Calculations on B2AsP (space group P-4m2) with GFN1-xTB (tight binding) yield an energy of mixing ΔE_mix (reference states: BP and BAs, both in space group F4̄3m) of 14.89 meV/atom.